Computed values

calcium magnesium phosphide (Ca2Mg2P3) [No. 12]
functional: r2SCAN+rVV10
density ρ: 2.44 g/cm3
E_hull (compound itself excluded from the hull): 47 meV/atom
E_coh per atom: 3.81 eV per atom

intermetallic NbZn5 [No. 123]
functional: r2SCAN
density ρ: 7.94 g/cm3
E_hull (compound itself excluded from the hull): 50 meV/atom
E_coh per atom: 2.39 eV per atom
N(E_F): 0.53 per eV per atom

MoSi2-type AlAu2
functional: r2SCAN+rVV10
density ρ: 14.39 g/cm3
E_coh per atom: 4.09 eV per atom
N(E_F): 0.22 per eV per atom

cesium bismuth sulfide (CsBiS2) [No. 166]
functional: r2SCAN+rVV10
density ρ: 5.60 g/cm3
E_hull (compound itself excluded from the hull): -27 meV/atom
E_coh per atom: 3.30 eV per atom

SmTmO3 [Pnma]
functional: r2SCAN+rVV10
density ρ: 8.76 g/cm3
E_hull (compound itself excluded from the hull): 22 meV/atom

Cr7Ba24TeO48 [No. 8]
functional: r2SCAN
density ρ: 4.64 g/cm3
E_hull (compound itself excluded from the hull): 52 meV/atom
E_coh per atom: 5.23 eV per atom

Mg2GeS4 [Pnma]
functional: r2SCAN
density ρ: 2.88 g/cm3
E_hull (compound itself excluded from the hull): -38 meV/atom
E_coh per atom: 3.89 eV per atom

Hf2Sb3Te [Pnnm]
functional: r2SCAN+rVV10
density ρ: 9.70 g/cm3
E_hull (compound itself excluded from the hull): 112 meV/atom
E_coh per atom: 4.56 eV per atom
N(E_F): 0.37 per eV per atom